crystal	symmetry	case	functional	remark	result	observed
cubic TlBi(110) slab	#216	14.5 Å thick film	r²SCAN	doubtful: the cells may differ in a second way, such as a distortion that only some of them made, so their differences needn't come from the stated change	surface energy 0.21 J/m2	-
B1 LiCl(110) slab	-	12.6 Å thick film	PBE+D3	-	ionization energy 6.37 eV	-
HfSnS4	Imma	-	PBE	-	formation energy -0.91 eV/atom	-
monoclinic Cd<sub>2</sub>HgCl<sub>6</sub>	#12	atomically thin sheet, 1-layer	HSE06@PBE	-	calculated band gap 4.21 eV	-
tetragonal LiAlO<sub>2</sub>(001) slab	#92	7.8 Å thick film	SevenNet-l3i5 (machine-learned potential)	-	surface energy 1.60 J/m2	-
orthorhombic Hf<sub>2</sub>ZrC<sub>3</sub>(010) slab	#71	9.3 Å thick film	PBEsol	-	density of states within about 0.2 eV of the Fermi level 0.157 states/eV per atom	-
orthorhombic WMo<sub>2</sub>VS<sub>8</sub>	#44	neutral S-on-Mo antisite, 24-site supercell	PBE+D3(BJ)	-	density of states within about 0.4 eV of the Fermi level 0.429 states/eV per atom	-
trigonal HfSe<sub>2</sub>	#164	(0001) biaxial strain, ε<sub>∥</sub> = -1%	PBE+D3(BJ)	-	lattice constant a 3.678 Å; lattice constant c 6.157 Å	unstrained HfSe2 (CdI2 type, P-3m1): a = 3.744 Å
LN-type ZnSnO<sub>3</sub>	-	-	SevenNet-l3i5 (machine-learned potential)	-	formation energy -1.52 eV/atom	-
monoclinic AlCu	#12	-	PBE	-	lattice constant a 8.734 Å; lattice constant b 2.854 Å; lattice constant c 8.979 Å; density 5.475 g/cm³; mean distance to the nearest neighbour 2.572 Å; β of the conventional cell 101.1 °	AlCu (η, C2/m): density = 5.31 g/cm³
Al2BN3	Cmc21	(100) surface, 13.4 Å film	PBEsol+D3(BJ)	-	ionization energy 4.98 eV	-
monoclinic Pb<sub>2</sub>Si<sub>4</sub>C<sub>3</sub>Ge<sub>3</sub>	#8	-	r²SCAN	doubtful: it includes the strain energy of another functional's geometry	formation energy 0.46 eV/atom	-